Calculated properties

- amorphous InGaZnO4, In atom (bonded to 5 O at 2.00 to 2.38 Å), defect-free, quenched sample 3: HSE06 on r²SCAN geometries (remark: such values missed their lab check, which had only other elements; a learned potential made the glass) quadrupole coupling constant C_Q of ¹¹⁵In 235 MHz